According to rVV10, AsBr4Cd4Sb3 (Cm) (remark: doubtful: the cell and its end members may not have kept one structure) has a ΔH_mix relative to CdSbBr (P21/m) and CdAsBr (P21/m) of 1.489 meV/atom.
According to PBEsol, HRbS (P2_1/m) (remark: without LO-TO splitting) has a highest Γ-point phonon frequency of 2563 cm-1.
At the MS2 level, LaRhAl4Si2 (P4/mmm) shows an E_form of -0.61 eV per atom.
According to PBEsol, CGeSi2 (Fmm2) (remark: doubtful: differences from other cells or methods may come from unequal k-meshes, smearings or other settings) has a max. Γ phonon freq. (computed cell) of 688.8 cm-1.
At the SCAN level, WTaSi2 (P-6m2) shows a density of states within about 0.2 eV of the Fermi energy of 0.454 states/eV per atom and a ⟨vF⟩ of 4.800 10⁵ m/s.
At the MS-PBEl level, hafnium niobium germanide (HfNbGe2) (Imm2) shows a volume per atom of 19.1 Å3/atom.
According to HSE06, titanium chromium nitride (Ti3CrN4) (Pm-3m) has an E_form of -1.55 eV per atom.
At the PBEsol+DMFT level, the Pd-Ag compound Pd3Ag (Pm-3m) shows a largest long-lived d-shell local moment in the paramagnetic state of 0.091 Bohr magnetons, a largest instantaneous d-shell magnetic moment of 0.680 Bohr magnetons and a mass enhancement m*/m of 1.194.